{"formula": "single Y impurity in carbon-doped silicon oxide (SiCOH) with 25% CH₂ bridging", "case": "in the +1 charge state, mean over the most stable site of each cell", "xc": "DFT-r2SCAN", "remark": "this method missed its lab check; the glass is a bond-switching model", "separation of the yttrium atom from its closest neighbor [Å]": 1.98}